Calculated properties

Task: estimate the PW91 result for AlCu in R-3m, #166 (-1.2% uniaxial deformation along [0001]) (remark: without LO-TO splitting).
Answer: highest optical phonon frequency at Γ 323 cm-1

Q: What does PET-OMat-S (machine-learned potential) give for ordered Mg0.5Zn0.5O in R-3m, #166 (+1.5% isotropic strain within the (0001) plane) (remark: without LO-TO splitting)?
A: The highest optical phonon frequency at Γ is 502 cm-1.

Task: estimate the PET-OMAD-S (machine-learned potential) result for NbN in I41md, #109 (remark: without LO-TO splitting).
Answer: highest optical phonon frequency at Γ 531 cm-1

Q: What does PET-MAD-S 1.6 (machine-learned potential) give for ordered Mg0.5Hg0.5S in R3m, #160 ([11-20] axis strained by -2.4%, remaining dimensions unchanged) (remark: without LO-TO splitting)?
A: The highest optical phonon frequency at Γ is 344 cm-1.